Computed values

## bare anatase TiO$_2$ (101) slab, reaction Ti(CF3COO)2* + CF3COOH(g) → Ti(CF3COO)3* + H* (on O) at a top Ti atom (originally bonded to 5 O), A = 1.55 nm² per surface cell
ωB97M-V//r2SCAN+rVV10 results
remark: not checked against measurements; a state may be metastable
reaction energy of the ligand's uptake: -1.16 eV

## a-In–Ga–Zn–O with cation ratio In:Ga:Zn = 1:1:4, In atom (bonded to 6 O; 2.70 Å from the defect) at interstitial H (charge +1; as a hydroxyl; nearest metals Zn at 2.4 Å, Ga at 2.4 Å, Zn at 2.6 Å, In at 2.7 Å and Ga at 2.8 Å)
DFT (r2SCAN) results
remark: such values missed their lab check, which had only other elements; a learned potential made the glass; includes a lasting rearrangement of the glass
¹¹⁵In NMR quadrupolar coupling parameter C_Q: -217 MHz
η$_Q$: 0.54

## non-crystalline SiO$_2$ bearing 4.1 surface OH groups per nm², reaction O-H* + SiMe2Cl2 → O-SiMe2Cl* + HCl (first ligand exchange), lateral cell size 1.45 nm²
HSE06-D3(BJ)//r2SCAN+rVV10 results
remark: one patch of a glass that a learned potential made
calculated E$_{gap}$ (thin slab, incl. surface states, before reaction): 7.32 eV
highest occupied level of the slab relative to the vacuum level before the reaction: -9.09 eV
slab ε$_{LUMO}$ referenced to the vacuum level (before reaction): -1.78 eV
calculated band gap E$_g$ of the thin slab with surface states at the transition-state geometry: 5.87 eV
calculated gap between the highest occupied and lowest unoccupied levels of the reacted thin slab (surface states included, any gaseous product removed): 6.84 eV
top of the slab's occupied states referenced to vacuum after the step once any gaseous product has left: -8.20 eV

## van der Waals heterostructure of monolayer HfSe$_2$ on polar monolayer In$_2$Te$_3$ (α-In$_2$Se$_3$ structure), 30°-twisted 2×2-on-√3×√3 heterostructure, misfit strain in the polar layer, its tetrahedral side in contact, its dipole directed toward HfSe$_2$
HSE06 on r2SCAN+rVV10 geometries results
remark: not checked against measurements
calculated energy gap: 0.17 eV

## interstitial O near the interface of Al2O3 on cation-terminated In0.5Ga0.5As(001), 5.8 Å into the amorphous Al2O3 from interface 1, the upper cation-terminated (001) face of In0.5Ga0.5As against Al2O3, bonded to 2 Al + 1 O at charge 0, bonded to 3 Al at charge -2
hybrid DFT (HSE06) results
remark: one site in one model
net spin moment of the cell at charge 0: 0.00 Bohr magnetons
distance from the O atom to its nearest bonded neighbour, O, charge state 0: 1.445 Å
partial charge of the oxygen atom from intrinsic atomic orbitals, charge state 0: -0.44 e

## diffusion of the pair of substitutional P and a vacancy on Al sites along the coincidence interface of Al3Sc(111) with Ti-terminated TiN(111), near-coincidence 1:4 cell, rotated through 0°, TiN layer under -3.4% and -3.4% in-plane strain
DFT (PBEsol) results
remark: the same calculation in r2SCAN missed its lab check; an idealized interface
migration energy along [10-1]: 1.50 eV
migration energy along [-12-1]: 1.50 eV
lowest-direction migration energy relative to bulk: 0.36 eV
migration barrier in the easiest direction minus the bulk's, plus the segregation energy: -0.18 eV

## wurtzite GaN, B$_\text{Ga}$–Zn$_\text{Ga}$, charge -1, atom: Zn with 4 N at 2.01 to 2.08 Å, part of the defect
r2SCAN ΔSCF results
remark: such values missed their lab check, which had only other elements
ΔE$_B$(Zn 2p) relative to Zn_Ga (q = -1): 0.15 eV
Zn 2p initial-state CLS vs. Zn_Ga (q = -1): 0.13 eV
final-state contribution to the Zn 2p core-level shift relative to Zn on the Ga site in charge state -1: 0.02 eV

## vacancy of Mo beside O on Se's site in free-standing monolayer 2H-MoSe2
hybrid DFT (HSE06) results
remark: a lower bound, as the guest's own compounds aren't counted; not checked against measurements
formation energy of the neutral defect under Mo-rich conditions, with μ_O referenced to O$_2$ gas: 3.96 eV
formation energy of the neutral defect under Se-rich conditions, with μ_O referenced to O$_2$ gas: 2.81 eV

## clean (-111)-oriented monoclinic HfO$_2$ surface, C atom (in C6H4N3; bonded to H and 2 C; one of 4 alike) of reacted benzotriazole (split into C6H4N3 (on Hf) and H (on O)), adsorbed at a surface density of 0.76 × 10¹⁴ per cm²
PBEsol ΔSCF on r2SCAN+rVV10 geometries results
remark: not checked against measurements; other products may be lower
core-level C 1s binding-energy shift (relative to C bonded to H and 2 C in gaseous benzotriazole, a mean over 4 such atoms): -0.88 eV

## cubic ordered In$_{0.25}$Al$_{0.75}$P (P-43m), Zn$_\text{i}$ center, chemically ordered alloy, elemental reservoirs (Δμ$_i$ = 0 for all species)
rev-vdW-DF2 with HSE06 band edges results
remark: a lower state may be missing; not checked against measurements
formation energy for E$_F$ in the middle of the band gap: 1.98 eV
equilibrium charge state for a mid-gap Fermi level: 2 e

## single W adatom on Au-substituted Cu(100) (Au in 1/4 of the top layer)
r2SCAN+rVV10 results
remark: this method missed its lab check on metal adatoms; a lower site may have been missed; the adatom is metastable, as it's lower once it enters or rearranges the surface; the adatom is partly embedded, or the surface buckles under it; functionals disagree on its spin; the added element's arrangement is assumed
adsorption energy relative to the free atom (negative = bound): -3.465 eV

## gaseous OsO4, name: osmium tetroxide
binary-encounter-Bethe (BEB) theory on G0W0 levels//ωB97X-D3(BJ) results
remark: not checked against measurements
Maxwellian-averaged ionization rate coefficient at an electron temperature of 2 eV: 6.6e-17 m³/s
Maxwellian-averaged ionization rate coefficient at an electron temperature of 3 eV: 8.4e-16 m³/s
Maxwellian-averaged ionization rate coefficient at an electron temperature of 5 eV: 7.7e-15 m³/s
Maxwellian-averaged ionization rate coefficient at an electron temperature of 10 eV: 5.1e-14 m³/s